## Hf3Pb2S8 (space group #12)
r2SCAN+rVV10 results
volume per atom: 24.8 Å^3/atom

## PdSrF6 (space group #166)
r²SCAN results
volume per atom: 13.1 Å^3/atom